Computed values

[r2SCAN] molybdenum borocarbide [Cmcm, No. 63]: Drude plasma energy = 4.9 eV, RMS Fermi speed = 0.51 ×10⁶ m/s, Allen–Dynes logarithmically averaged phonon energy = 15 meV, coupling-weighted RMS phonon energy = 28 meV, λ⟨ω²⟩ = 770 meV², phonon energy at 50% of the integrated e-ph coupling strength λ = 14 meV
[r²SCAN+rVV10] C4H8Cl2NpO3 [C2/c, No. 15]: average on-site force constant of Np = 762 N/m, average on-site force constant of H = 230 N/m, average on-site force constant of C = 800 N/m, average on-site force constant of O = 326 N/m, average on-site force constant of Cl = 67 N/m
[r2SCAN] MoTe2O7 [P21/c]: phonon free energy Fph(50 K) = 68 meV atom⁻¹, phonon free energy Fph(100 K) = 66 meV atom⁻¹, phonon free energy Fph(200 K) = 55 meV atom⁻¹, phonon free energy Fph(298 K) = 36 meV atom⁻¹, phonon free energy Fph(600 K) = -57 meV atom⁻¹, phonon free energy Fph(1000 K) = -234 meV atom⁻¹
[r²SCAN and r²SCAN+rVV10] CaHAsO4·2H2O [Cc]: refractive index for light polarized at θ = 6° from z and φ = 0° from x = 1.605, refractive index for light polarized at θ = 84° from z and φ = 180° from x = 1.620, refractive index for polarisation parallel to the b-axis = 1.621 [experiment: refractive index 1.589 (pharmacolite, at 589 nm, single listed index)]
[r2SCAN] iron trialuminide [P4_2/mnm, No. 136]: temperature derivative of the conduction band minimum energy at 300 K without thermal expansion = -0.15 meV/K, fixed-lattice zero-point renormalisation of the conduction band edge = -44 meV, phonon-induced CBM shift at T = 300 K in a fixed cell = -71 meV
[r²SCAN+rVV10] AgIn2SbTe2 [Cmc2_1, No. 36], at 300 K: median mean free path of heat-carrying phonons = 70 nm, median group velocity vg of the heat carriers = 1.3 km s⁻¹, median τph (heat carriers) = 46 ps
[r2SCAN] Sr2Al2O5 [Ima2, No. 46]: powder SHG coefficient = 0.28 pm/V, max. d_SHG (all polarizations parallel) = 0.55 pm/V, Miller δ = 0.023 pm/V
[r²SCAN+rVV10] Sr2ZnAsP [Cmc21]: calculated lowest direct bandgap = 0.91 eV